Simulation summary

NiAl(110) (clean surface), reaction Hf(NMe2)4 → C8H23HfN4* + H* (by C-H scission; Hf(NMe2)4 = tetrakis(dimethylamido)hafnium), 0.92 nm² supercell; rev-vdW-DF2//r2SCAN+rVV10 (remark: not checked against measurements); reaction energy to the adsorbed products relative to the separated reactants (annealed surface): -1.78 eV
the reaction CHNH2* → CHNH* + H* on Rh(111); r2SCAN+rVV10//rev-vdW-DF2 (remark: not checked against measurements; the slab's lower magnetic state isn't used); energy change of the surface reaction, each species adsorbed on its own: -0.18 eV